Calculated properties

DFT-r2SCAN gives a dilute Rh solute in Ti5MoN6 in C2/m a ΔH_sol(Rh) of 2.58 eV, a dissolution energy of rhodium at saturation of 2.97 eV and a ΔV per Rh atom of 1.8 Å3.